Simulation summary

Co (cobalt metal) (P6_3/mmc), N_i, ferromagnetic phase, N at its ground-state site, 6 Co in its first shell, N2 gas as the nitrogen source
functional: r2SCAN on rescaled RPBE geometries
remark: the same calculation in RPBE missed its lab check on heats of solution; this functional tends to overestimate metals' moments
dissolution energy neglecting zero-point vibrations: 0.73 eV
heat of solution with the ZPE correction calculated in RPBE: 0.76 eV

an extra Ru atom in amorphous Al3O3N, charge -1, Fermi level at mid-gap, mean over cells' lowest sites
functional: DD-PBE0 on r2SCAN geometries
remark: not checked against measurements; a learned potential made the glass
solution energy relative to a free ruthenium atom: 0.26 eV

BPSG with an atomic ratio B:P:Si = 3:2:14 (modeled as Si28B6P4O75), one H2O molecule, most stable site in a single supercell, center 1.99 Å from the nearest unperturbed host atom, shortest guest–host distance d(H–O) = 1.54 Å
functional: r2SCAN+rVV10
remark: not checked against measurements; the glass is a bond-switching model
solution energy E_sol (gas-phase reference, negative = bound): -1.04 eV
vibrational zero-point contribution to the solution energy E_sol: 0.15 eV

non-crystalline SiCN hydrogenated to 39 at.% H (cell formula Si36N22C28H54), one He atom, most stable site in a single supercell, center 2.68 Å from the nearest unperturbed host atom, shortest guest–host distance d(He–H) = 2.68 Å
functional: r2SCAN on r2SCAN+rVV10 geometries
remark: not checked against measurements; the glass is a bond-switching model
solution energy E_sol (gas-phase reference, negative = bound): 0.00 eV

Ta (elemental tantalum) (Im-3m), F_i, most favorable position, F 6-fold coordinated by Ta, with respect to F in gaseous F2
functional: PBEsol on rescaled r2SCAN geometries
remark: not checked against measurements
dissolution energy neglecting zero-point vibrations: -1.27 eV
ΔE_sol (with r2SCAN ZPE correction): -1.24 eV

extra La atom in OSG (SiCOH) with a methyl group on every Si, net charge +2, Fermi energy at midgap, cell average over ground-state sites
functional: PBEsol on r2SCAN geometries
remark: not checked against measurements; the glass is a bond-switching model
formation energy in the La-rich limit (bulk La reference): 1.31 eV
solution energy relative to a free lanthanum atom: -3.44 eV

an extra Na atom in hydrogenated amorphous silicon nitride (SiN:H) with 20% H, charge +1, Fermi level at mid-gap, mean over cells' lowest sites
functional: HSE06 on r2SCAN geometries
remark: not checked against measurements; the glass is a bond-switching model; the guest binds to a flaw of the glass in some cells
solution energy relative to a free sodium atom: -2.11 eV

low-k organosilicate glass (SiCOH) with a 2:3 CH3:Si ratio (Si27C18O45H54 supercell), one Xe atom, most stable site in a single supercell, center 2.63 Å from the nearest unperturbed host atom, shortest guest–host distance d(Xe–H) = 2.97 Å
functional: PBE0-D3(BJ) on r2SCAN+rVV10 geometries
remark: not checked against measurements; the glass is a bond-switching model
solution energy E_sol (gas-phase reference, negative = bound): -0.08 eV